## cubic BaCaZnIn (space group F-43m)
r²SCAN results
remark: without LO-TO splitting
highest-frequency Γ mode without LO–TO splitting: 132 cm^-1

## tetragonal Hf4Fe (space group I4/m)
PBEsol results
remark: without LO-TO splitting
highest-frequency Γ mode without LO–TO splitting: 174 cm^-1

## tetragonal Ni5Ga2Si (space group I4/mmm)
PBEsol results
remark: without LO-TO splitting
highest-frequency Γ mode without LO–TO splitting: 305 cm^-1

## tetragonal Tl2ZnF4 (space group I4/mmm)
PBEsol results
remark: without LO-TO splitting
highest-frequency Γ mode without LO–TO splitting: 384 cm^-1

## tetragonal BaMgBiF (space group P4/nmm)
PET-MAD-S 1.6 (machine-learned potential) results
remark: without LO-TO splitting
highest-frequency Γ mode without LO–TO splitting: 272 cm^-1

## Y4RuNi3 (space group P4/mmm)
PBEsol results
remark: without LO-TO splitting
highest-frequency Γ mode without LO–TO splitting: 213 cm^-1

## tetragonal Sn4BiTe5 (space group I4/m)
PET-MAD-S 1.6 (machine-learned potential) results
remark: without LO-TO splitting
highest-frequency Γ mode without LO–TO splitting: 102 cm^-1

## hexagonal Y2PTe (space group P63/mmc)
PET-OMat-S (machine-learned potential) results
remark: without LO-TO splitting
highest-frequency Γ mode without LO–TO splitting: 291 cm^-1

## AuAgCuIn3 (space group C2/m)
PBEsol results
remark: without LO-TO splitting
highest-frequency Γ mode without LO–TO splitting: 201 cm^-1

## Ru2CoAl2 (space group I4/mmm)
LDA results
remark: without LO-TO splitting
highest-frequency Γ mode without LO–TO splitting: 401 cm^-1

## Ta3Nb2Au (space group P4/mmm)
PBEsol results
remark: without LO-TO splitting
highest-frequency Γ mode without LO–TO splitting: 222 cm^-1

## rhombohedral CaNbO3 (space group R3c)
PBEsol results
remark: without LO-TO splitting
highest-frequency Γ mode without LO–TO splitting: 712 cm^-1

## monoclinic Zr2IrZn (space group P21/m)
MACE-MPA-0 (machine-learned potential) results
remark: without LO-TO splitting
highest-frequency Γ mode without LO–TO splitting: 193 cm^-1

## Cu3BiSe4 (space group Pmn21)
SevenNet-l3i5 (machine-learned potential) results
remark: without LO-TO splitting
highest-frequency Γ mode without LO–TO splitting: 190 cm^-1

## monoclinic InSbTe4 (space group C2/m)
PET-OMAD-S (machine-learned potential) results
remark: without LO-TO splitting
highest-frequency Γ mode without LO–TO splitting: 157 cm^-1

## monoclinic Sr2PbSnO6 (space group P21/c)
MACE-MPA-0+D3(BJ) (machine-learned potential) results
remark: without LO-TO splitting
highest-frequency Γ mode without LO–TO splitting: 655 cm^-1